rev-vdW-DF2 gives Ta(NH2)Cl3 adsorbed on N-terminated ε-TaN(10-11) (remark: some starts fell apart, so it may be short-lived) a longest N-H bond length within the adsorbate of 1.03 Å. rev-vdW-DF2 gives Ti(NH3)I3 adsorbed on TiN(100) exposing both N and Ti atoms a longest N-H bond length within the adsorbate of 1.04 Å.